First-principles data

bare Pnma-NiSi(010) (shortest cell edge along b), Hf atom (in HfI2; bonded to 2 I, and to 3 Si and 3 Ni of the surface) of reacted HfI4 (split into HfI2 (on Ni and Si), I (on Ni) and I (on Si)), adsorbate coverage of 0.89 per nm² / PBEsol ΔSCF on r2SCAN+rVV10 geometries (remark: not checked against measurements; the thin slab distorts; the surface is metastable, as it has a lower form; other products may be lower; less sure for a transition metal in a compound) / Hf 4f7/2 BE shift from Hf with 4 bonded I neighbors in HfI4 vapor (WF of the adsorbate-free surface added): -3.39 eV
VN (space group Fm-3m), in tension along [110], other stresses relaxed / r2SCAN meta-GGA (remark: in r2SCAN the structure is unstable, or nearly so, even before it's strained) / V-N bond length (most elongated bond of this type) under a tensile strain of 42.5%: 2.471 angstrom / V-N bond length (most elongated bond of this type) under a tensile strain of 45%: 2.502 angstrom / V-N bond length (most elongated bond of this type) under a tensile strain of 47.5%: 2.534 angstrom
cleavage of the Si-N bond in Si(NHSiH3)2(NH2)-NH2 (Si3N4 cluster model) by aqueous HF in the presence of H3PO4, extra explicit H2O: 3, etchant: 1 mol/L, preassociated, mechanism: associative / PBE0-D3(BJ)/SMD//B3LYP-D4 (remark: this method missed its lab check) / Gibbs free energy of association of the separated reactants into the reactant complex at 25 °C: -15.8 kJ mol⁻¹ / Gibbs energy of activation Δ‡G for TS1 measured from the isolated reactants (formation of the Si-F bond, 25 °C): 3.1 kJ mol⁻¹ / Gibbs free energy change for forming the intermediate adduct from the separated reactants at 25 °C: -77.2 kJ mol⁻¹ / G_rel(TS2) at 25 °C (Si–N bond rupture, isolated reactants = 0): -34.0 kJ mol⁻¹ / Gibbs energy ΔG of the post-reactive complex relative to the reactants at infinite separation (25 °C): -91.8 kJ mol⁻¹
one boron atom introduced into the amorphous TiN structure, averaged over cells, tunneling neglected / r2SCAN + harmonic transition-state theory (remark: not checked against measurements; the glass itself settled at a site, which makes this unsure; a most stable site has a host atom moved to another place, and a lower one may have been missed; an unconverged hop may be higher; for H in metallic glasses such barriers are mostly above the measured ones; a learned potential made the glass; may be off by several orders of magnitude) / log10 diffusivity (m²/s, 25 °C): -51.3 / log10 diffusivity (m²/s, 100 °C): -42.3 / log10 diffusivity (m²/s, 400 °C): -26.5
anatase TiO2 supercell of 16 formula units with 1 Sc and 1 Sb substituting for Ti, Pm-symmetry configuration, lowest in energy of those found, stress σ = 0 / HSE06 on r2SCAN+rVV10 geometries (remark: not checked against measurements) / calculated VBM–CBM gap: 3.81 eV
clean (-111)-oriented slab of monoclinic ZrO2, etch step *OH + *OH → *O + H2O(g) (H2O forming from OH and a neighbouring OH; once the site has reacted with 2 HF), surface area of 1.33 nm² per cell / r2SCAN+rVV10 (remark: not checked against measurements; other bonds change too; the initial surface may have a lower form) / ΔE_r to the separated products at the best site found: 1.35 eV
transition state in the aqueous oxidation of the Si-H bond of SiH2(GeH3)-H (a cluster model of SiGe) by H2O2 with HCl, 3 further explicit waters, etchant at 1 mol/L, its parts already together, one-step oxidation; at this point: Si-O forms, H-O forms, Si-H breaks, O-O breaks and H transfer / B3LYP-D4/C-PCM / Si–H_LG distance (LG: leaving group): 1.576 angstrom / imaginary frequency (absolute value): 800 cm⁻¹ / interatomic distance r(Si-O) for the developing bond: 2.939 angstrom / attack angle relative to the bond to the leaving group: 9 degrees
bare Al(111) surface, Hf atom (bonded to 3 N and 5 C) of intact adsorbed HfCp(NMe2)3, adsorbate coverage of 0.91 per nm² / PBEsol ΔSCF on r2SCAN+rVV10 geometries (remark: its lab check passed, but had no case like this; its calibration, in a metal, may not carry over; the hole is probably overscreened in this small cell; a charge-transfer final state, so the main line may lie higher; less sure for a transition metal in a compound) / Hf 4f7/2 core-level binding energy (CLBE, Fermi-level reference, aligned to one measured peak): 16.20 eV
hydrogen loss from adsorbed CH3CHC (CH3CHC* → CH2CHC* + H*) on the Mo/Si-terminated (110) slab of tetragonal MoSi2 / harmonic transition-state theory on RPBE//rev-vdW-DF2 / log10 of the forward rate constant in s⁻¹ at 200 °C: 2.9 / log10 of the forward rate constant in s⁻¹ at 300 °C: 4.5 / log10 of the forward rate constant in s⁻¹ at 400 °C: 5.7 / log10(k_rev/s⁻¹) at 300 °C, per site at unit coverages: 6.6
amorphous InGaO_x (In/Ga = 1/1), O atom (bonded to 2 In and 1 Ga; to 2 In and 2 Ga without the defect; 1.68 Å from the defect) at interstitial H (charge +1; as a hydroxyl; nearest metals Ga at 2.5 Å, In at 2.7 Å, In at 2.7 Å, Ga at 2.8 Å and In at 3.1 Å) / r2SCAN meta-GGA (remark: such values missed their lab check; a learned potential made the glass) / ¹⁷O NMR quadrupolar coupling parameter C_Q: 3.15 MHz / EFG asymmetry parameter η: 0.40
the reaction Ru(dmbd)(CO)3(g) + AlH(CH3)2(g) → RuAl(s) + 25/14 CHCCCH(g) + 3 CO(g) + 5 H2(g) + 6/7 CH4(g), dmbd: 2,3-dimethylbutadiene / optB88-vdW//rev-vdW-DF2 (remark: this method missed its lab check, putting depositions too far uphill) / ΔE_el for the reaction: 9.68 eV / Gibbs reaction energy at 200 °C, all gases at 1 bar each: 3.05 eV / Gibbs reaction energy at 300 °C, all gases at 1 bar each: 1.91 eV / Gibbs reaction energy at 400 °C, all gases at 1 bar each: 0.77 eV
β-Ga2O3 (space group C2/m), Fe on Ga's site next to Li on Ga's site, charge +1, spin 3, on the Ga site with 4 O at a mean 1.84 Å and the Ga site with 6 O at a mean 2.00 Å, about C1 symmetry, nucleus: O with 2 Ga at 1.89 to 2.01 Å and 1 Li at 1.92 Å, 3.54 Å from the atom with the most spin / HSE06 hybrid DFT / isotropic part of the ¹⁷O hyperfine tensor: -10.3 MHz / ¹⁷O anisotropic HFCC A_aniso (A∥ = A_iso + 2A_aniso): -20.7 MHz / e²qQ/h for ¹⁷O: -12.1 MHz / EFG asymmetry parameter η: 0.53 / ∫(ρ↑ − ρ↓) dV over the atom's Voronoi cell: 0.809 electrons / atomic s spin population ρ_s (PAW sphere): 0.014 electrons
Ge(001)-(2×1)-H surface, reaction GeCl2(g) + H* → GeHCl2* (insertion in a surface bond) at a surface Sn atom next to Ge, A = 2.56 nm² per surface cell / rev-vdW-DF2//r2SCAN+rVV10 (remark: not checked against measurements) / E_a (relative to the adsorbed state): 1.01 eV / relative energy of the transition state (zero = separated reactants): 0.30 eV / barrier for the reverse reaction: 1.31 eV / overall energy barrier (largest rise from any state to a later one): 1.01 eV
bulk GaF3 (space group R-3c), etch reaction GaF3(s) + 3 C2H6(g) → Ga(C2H5)3(g) + 3 HF(g) / HSE06-D3(BJ)//r2SCAN+rVV10 (remark: only r2SCAN+rVV10 has a lab check's verdict) / overall ΔE per removed atom: 5.42 eV
gas-phase dissociative ionization e⁻ + Mo(CO)5(NMe3) → Mo(CO)4(NMe3)⁺ (rearranged) + CO + 2 e⁻ / r2SCAN-D4//ωB97X-D3(BJ) (remark: not checked against measurements) / thermochemical reaction threshold ΔE(0 K): 8.92 eV
polar orthorhombic Hf0.5Zr0.5O2 (space group Pca2_1) with 12.5% of the cations replaced by Sc and 6.25% by W, zero stress, single Hf13Zr13Sc4W2O64 SQS, homogeneous polarization switching via the tetragonal phase / r2SCAN+rVV10 (remark: the tetragonal structure is distorted) / V/N_cation at the transition state: 33.74 Å3 / calculated VBM–CBM gap (at the transition state): 2.98 eV
gaseous BH2(NMe3), name: dihydrido(trimethylamine)boron / binary-encounter-Bethe (BEB) theory on G0W0 levels//ωB97X-D3(BJ) (remark: not checked against measurements) / electron-impact ionisation rate coefficient for Maxwellian electrons at kT = 2 eV: 1.6e-15 m³/s / electron-impact ionisation rate coefficient for Maxwellian electrons at kT = 3 eV: 6.7e-15 m³/s / electron-impact ionisation rate coefficient for Maxwellian electrons at kT = 5 eV: 2.8e-14 m³/s / electron-impact ionisation rate coefficient for Maxwellian electrons at kT = 10 eV: 1.2e-13 m³/s
amorphous In-Ga-Zn oxide (In:Ga:Zn = 4:1:1), O atom (bonded to 2 In, 1 Ga and 1 Zn; 2.96 Å from the defect) at an O vacancy (charge 0; the missing O was bonded to 4 In; nearest metals In at 1.6 Å, In at 1.9 Å, In at 2.0 Å, In at 2.7 Å and In at 3.6 Å) / HSE06 on r2SCAN geometries (remark: such values missed their lab check; a learned potential made the glass; the sign means little, as η is near 1) / ¹⁷O NMR quadrupolar coupling parameter C_Q: -1.94 MHz
amorphous InGaZnO4, O atom (bonded to 3 In; 3.89 Å from the defect) at an O vacancy (charge +2; the missing O was bonded to 1 In, 1 Ga and 2 Zn; nearest metals Zn at 2.2 Å, Zn at 2.4 Å, Ga at 2.5 Å, In at 2.6 Å and Ga at 3.5 Å) / LAK on r2SCAN geometries (remark: such values missed their lab check; a learned potential made the glass) / ¹⁷O NMR quadrupolar coupling parameter C_Q: 3.95 MHz
TaSi2 (space group #180), vacancy-mediated rhodium diffusion, substituting for Ta, as a complex with a vacant Ta site / PBEsol on r2SCAN geometries (remark: not checked against measurements) / binding energy of the solute–vacancy pair (positive values mean binding): 0.25 eV
Sr4Ti3O10:Ba (Ruddlesden-Popper structure, 4 Ba in place of Sr per 2 f.u.), lowest arrangement found, stress-free, space group Fmm2, the ideal Ruddlesden-Popper cell's axes a ≤ b / DFT (PBEsol) (remark: not checked against measurements; functionals disagree on whether it's polar; includes local shifts around the defects) / average a-axis polar displacement of titanium atoms: 0.048 angstrom / mean polar displacement Δ_Ti along b: 0.048 angstrom / average polar displacement of Ti along c: 0.000 angstrom
H2 adsorbed on Rh(211) precovered with 2.2 hfac per nm², 1.78 nm² cell, hfac: hexafluoroacetylacetonate / rev-vdW-DF2 (remark: this method missed its lab check on clean surfaces; it may split as it lands; the search may have missed a lower arrangement of the layer) / adsorption energy, with more negative values meaning stronger binding: -0.32 eV
BP (space group #216), Cu interstitial at the P-core 30° Shockley partial dislocation, Burgers vector 1/6⟨112⟩, line along ⟨110⟩, glide plane (111), core structure: glide set, with its core atoms paired along the line, one defect per 12.8 Å of line / HSE06 on r2SCAN geometries (remark: not checked against measurements; includes the potential of a charged line, which depends on the cell) / ε(+1/-1) − E_VBM,bulk at the core: 0.78 eV
net deposition reaction Ta(CH3O)5 (g) + 9⁄2 Al(CH3)3 (g) -> Al3Ta (s) + 3⁄2 Al(CH3O)(CH3)2 (g) + 7⁄2 CO (g) + 21⁄2 CH4 (g) / ωB97M(2) with measured sublimation enthalpies and rev-vdW-DF2's formation energy of the solid (remark: the same calculation in ωB97M-V missed its lab check) / heat of reaction at 298 K (ΔH): -1.19 eV